Calculated properties

compound, symmetry, system, functional, theoretical E_g^dir [eV], observed
CdPbSSe, "R3m, no. 160", "(11-20) surface plane, 6.1 Å film", HSE06@PBE, 2.826, -
Mg2ZnO3, Immm, "(010) surface, 8.5 Å film", HSE06@PBE, 4.222, -
GeSi2N4, "P21/m, no. 11", "(010) surface plane, 5.9 Å film", PBE0@PBE, 3.719, -
rock-salt CaO, "Fm-3m, no. 225", "(110) surface plane, 8.6 Å film", PBE, 1.978, "bulk CaO (NaCl structure, Fm-3m): smallest direct gap = 6.88 eV (2 K, at X)"